formula, method, remark, average Z*(Hf) [e], average Z*(La) [e], average Z*(N) [e], average Z*(O) [e], average Z*(Zr) [e]
amorphous Zr13.5La13.2Hf9.9O57.1N6.3, r2SCAN+rVV10, a learned potential made the glass, 4.72, 4.26, -3.23, -2.61, 4.89